First-principles data

With PBEsol + Landauer transport, we obtain for the Σ7 (321)[-111] symmetric tilt grain boundary in L12 Al3Sc (remark: the same calculation in r2SCAN missed its lab check on pure metals' clean boundaries) a RA product of 1.83 fΩ m², a ⟨R⟩, average electron reflection probability of 50.9 % and a Landauer G/A of 0.2784 ×10¹⁵ S/m².
Calculations on one impact of a neutral 5 eV Ar atom on graphite(0001) slab (incident angle 45° (0° = normal), undeflected path 1.90 Å from one C and 0.92 Å from a second, both in the top layer, sample at 0 K, depths referenced to the topmost host atom, negative outward) with r²SCAN molecular dynamics (remark: the total energy wasn't well conserved; one trajectory, not a mean) yield a net potential-energy increase ΔE_p after 1.3 fs of -0.03 eV, a net potential-energy increase ΔE_p after 15.6 fs of 0.08 eV, a net potential-energy increase ΔE_p after 28.6 fs of 0.58 eV, a net potential-energy increase ΔE_p after 44.2 fs of 1.62 eV, a net potential-energy increase ΔE_p after 46.8 fs of 1.73 eV and a net potential-energy increase ΔE_p after 62.4 fs of 1.79 eV.
With detailed balance with unit sticking on r²SCAN+rVV10//rev-vdW-DF2, we obtain for AlCl on Al/Co-terminated CoAl(110) (remark: the same calculation in rev-vdW-DF2 missed its lab check on binding energies; the slab's lower magnetic state isn't used) a log10 k_des (s⁻¹) at 200 °C of -21.0, a log10 k_des (s⁻¹) at 300 °C of -14.6 and a log10 k_des (s⁻¹) at 400 °C of -10.2.
With ωB97M-V/SMD//B3LYP-D4, we obtain for H3O⁺-mediated Al–N bond hydrolysis in Al(OH)2(H2O)–NHAl(OH)2(H2O) (AlN cluster model) in aqueous solution (1 M etchant, +3 explicit H2O, hydrolytic cleavage) (remark: this method missed its lab check; the metal has fewer neighbors than in many solids, so may react far more easily than its film; the metal may hold too few waters; ωB97M-V's barriers on metals are below measured ones; forms with a further bridge, which can be much lower, were left out) a maximum Gibbs energy rise from the reactants or any minimum to a later transition state at 25 °C of 62.0 kJ/mol and a log₁₀(k_TST/s⁻¹) per bond (25 °C, [etchant] = 1 M) of 1.9.
Calculations on an In atom (neighbours O at 2.03, 2.07, 2.11 and 2.13 Å; nearest metal Ga at 3.25 Å; 2.49 Å from the defect) at an O vacancy (charge +1; the missing O was bonded to 4 In; nearest metals In at 2.2 Å, In at 2.3 Å, In at 2.5 Å, In at 2.7 Å and Ga at 3.3 Å) in amorphous In-Ga-Zn oxide (In:Ga:Zn = 4:1:1) with HSE06 on r²SCAN geometries (remark: a learned potential made the glass; it may ionize in a larger cell; this form is never the stable one in HSE06) yield a s-orbital spin population in the atom's PAW sphere of 0.006 electrons, a l = 1 projected spin population in the atom's PAW augmentation sphere of 0.000 electrons and a d-projected spin population within the atomic PAW sphere of 0.001 electrons.
With r²SCAN, we obtain for an O atom (bonded to 3 Ga at 1.78 to 2.27 Å) in Ga2O3 with an amorphous structure (defect-free, melt-quenched sample 1) (remark: such values missed their lab check; a learned potential made the glass; the sign means little, as η is near 1) a C_Q (e²qQ/h) of ¹⁷O of 5.89 MHz and an electric-field-gradient (EFG) asymmetry η of 0.94.
With r²SCAN, we obtain for S solute at the Σ13 (431)/[-111] symmetrical tilt grain boundary of bcc Mo (one segregated atom for every 1.01 nm² of boundary) (remark: not checked against measurements) a surface segregation energy from a substitutional site in bulk Mo, solute left at its as-cleaved site (negative if bound) of -4.56 eV.
Calculations on the gas-phase oxidative addition of H2 to MoBr4 to form MoH2Br4 with transition-state theory with Eckart tunneling on PW6B95-D3(BJ)//ωB97X-D3(BJ) (remark: the same calculation in ωB97M-V missed its lab check on rates; part of the path wasn't followed, so the barrier may be higher; needs a change of spin, so may be far slower; may be far slower at low pressure; a path in another spin may be far faster) yield a common logarithm of the limiting high-pressure second-order rate constant in cm³/(molecule·s) at 100 °C via the singlet pathway of -37.1, a common logarithm of the limiting high-pressure second-order rate constant in cm³/(molecule·s) at 200 °C via the singlet pathway of -31.7, a common logarithm of the limiting high-pressure second-order rate constant in cm³/(molecule·s) at 300 °C via the singlet pathway of -28.2 and a common logarithm of the limiting high-pressure second-order rate constant in cm³/(molecule·s) at 400 °C via the singlet pathway of -25.8.
Calculations on the reaction O-H* + Si2H6 → O-SiH2(SiH3)* + H2 (first ligand exchange) on SiO2 (amorphous, OH coverage 4.1 nm⁻²) (cell area 1.45 nm²) with r²SCAN+rVV10 (remark: one patch of a glass that a learned potential made) yield a length of the newly formed Si–O bond in the product of 1.67 Å and a length of the newly formed H–O bond in the product of 0.97 Å.
Calculations on HCl on the (0001) surface of ruthenium precovered with 7.9 chlorine atoms per nm² (supercell area of 1.02 nm²) with RPBE//rev-vdW-DF2 (remark: the same calculation in rev-vdW-DF2 missed its lab check on clean surfaces; an adsorbed state may be short-lived; it binds differently on the clean surface) yield a change in E_ads with respect to the pristine surface (positive = less strongly bound) of -0.05 eV.
With CCSD(T)//ωB97X-D3(BJ), we obtain for the gas-phase ion-pair formation e⁻ + IrO4 → IrO3⁺ + O⁻ + e⁻ (remark: not checked against measurements; some of this molecule's thresholds have a large triples correction) a thermochemical reaction threshold ΔE(0 K) of 11.37 eV.
Calculations on the first transition state in the aqueous cleavage of the Si-Br bond of SiH3-Br by HF (3 further explicit waters, etchant at 1 mol/L, associative path; at this point: Si-F forms and 2 H transfers) with B3LYP-D4/C-PCM yield an internuclear distance of the scissile Si–Br bond to the leaving group of 2.324 Å, a modulus of the imaginary frequency ω_i of 92 cm^-1, an incipient Si–F bond length of 2.471 Å and an angle of the bond being formed to the leaving-group bond of 179 °.